Calculated properties

Ag4AlGa2InS8 (C2/m, no. 12) by HSE06 (remark: doubtful: it includes the strain energy of another functional's geometry) -> mixing enthalpy with respect to P-3m1 Ag2InGaS4 and P-3m1 Ag2AlGaS4 5.150 meV atom⁻¹